Si2C3 (space group R3m), at 2 GPa; GFN1-xTB (tight binding) (remark: doubtful: it relaxed to a cell whose proportions differ from the given one's by over 8%); mean atomic volume 10.4 A^3/atom
BiSb₃P₄O₄ (space group #1); rVV10; crystal density 4.673 g/cm³; average distance from each atom to its closest neighbor 2.002 Å; a 6.022 Å; b-axis lattice constant 6.584 Å; length of lattice vector c 7.678 Å; mean first-shell distance at the O site 1.556 Å
KFeO3 (space group Pm-3m), spins 120° spiral; PBEsol; net spin moment 0.00 μB per atom
CdMnS₂ (space group #8); PBEsol (remark: doubtful); orientationally averaged effective hole mass (harmonic average) 0.860 m₀